Computed values

[r²SCAN] Mg2Rh2Zn (P4/mbm): density of states within about 0.4 eV of the Fermi energy = 0.514 states/eV per atom